Computed values

Compound	System	Method	Remark	Solute trapping energy at the most stable trap site relative to an interstitial site in bulk W, negative if trapped [eV]
C at the Σ5 (001) twist grain boundary in bcc W	one solute atom per 1.00 nm²	PBEsol	the same calculation in r2SCAN missed its lab check	-3.70